DFT results

compound & symmetry & case & theory & remark & ratio to the clean film's ballistic conductance (along the same crystal direction) \\
\hline
metallic rhodium & Fm-3m & unsupported (100) film with a thickness of 0.76 nm, made, slab of 4 atomic layers, ordered Cl adlayer (6.9 atoms/nm²) on the top surface, 300 K, transport along [011] & PBEsol on rescaled r²SCAN geometries & not checked against measurements; for the clean film: functionals differ widely on its moments & 0.578 \\